Calculated properties

Within r²SCAN+D3(BJ), C₂H₈ClN (space group No. 12) is found to have a theoretical VBM–CBM gap of 6.01 eV. In₂B₂NAs₃ (space group No. 38) (pressurized to 6 GPa) was studied in r2SCAN, where its theoretical VBM–CBM gap equals 0.00 eV. Within SOGGA, ordered PtGe₀.₅Sn₀.₅ (space group No. 43) is found to have a theoretical VBM–CBM gap of 0.00 eV. PtSn₃S₇Te (space group No. 160) (+3% axial strain along [0001] at fixed cross-section) was studied in LC-ωPBE, where its theoretical VBM–CBM gap equals 5.64 eV.